Simulation summary

Formula	Space group	Theory	Remark	Result
Y$_{6}$ZnTe$_{2}$	Pnma	r2SCAN+rVV10	-	density of states at the Fermi energy including spin-orbit interaction 0.57 per eV per atom
Mg$_{2}$BiH	Pnma	r2SCAN	-	electron DOS effective mass 0.40 m_e; effective density of states in the conduction band at 300 K 6.4e+18 cm⁻³; energy separation to the next conduction band 0.27 eV; effective mass of a hole (m*$_{h}$) 0.30 m_e; density of states effective mass of holes 0.59 m_e; effective valence band density of states (300 K) 1.1e+19 cm⁻³
Rb$_{2}$ZrW$_{3}$O$_{12}$	R$\bar{3}$m	r2SCAN	-	principal EFG component V$_{zz}$ at the Rb site -0.132 ×10²¹ V/m²; asymmetry parameter of the electric field gradient at Rb 0.00; absolute value of the nuclear quadrupole coupling constant of rubidium 0.426 MHz; highest Rb NQR frequency 0.213 MHz; principal EFG component V$_{zz}$ at the Zr site -1.43 ×10²¹ V/m²; asymmetry parameter of the electric field gradient at Zr 0.00
Ge$_{7}$Si$_{9}$	Pm	r2SCAN	-	m$_{h}$* along b 0.16 m_e; effective mass of holes in the a direction 0.29 m_e; hole effective mass along c 0.68 m_e
V$_{7}$Co	I4/mmm	r2SCAN	-	formation energy per atom -0.07 eV/atom
MoMn2GaN	P4/mmm	r2SCAN	-	principal EFG component V$_{zz}$ at the Mo site -14.8 ×10²¹ V/m²; asymmetry parameter of the electric field gradient at Mo 0.01; absolute value of the nuclear quadrupole coupling constant of molybdenum 7.87 MHz; highest Mo NQR frequency 2.36 MHz; principal EFG component V$_{zz}$ at the Mn site -6.59 ×10²¹ V/m²; asymmetry parameter of the electric field gradient at Mn 0.24
BaPtAgSn$_{2}$	P4/nmm	r2SCAN	-	density of states at the Fermi level 0.45 per eV per atom
Ba$_{2}$PrUO$_{6}$	I4/m	r2SCAN+U shifted to the HSE06 gap	4f levels left out	direct-transition absorption onset at α = 1 × 10⁴ cm⁻¹ 5.45 eV; calculated onset energy in excess of the band gap E$_{g}$ 1.56 eV; direct-transition absorption onset at α = 10 × 10⁴ cm⁻¹ 5.73 eV; 589 nm absorption coefficient due to k-conserving transitions 0.00 per μm; η$_{max}$ of an ideal 0.5 μm thick solar cell (direct transitions only) 0.0 %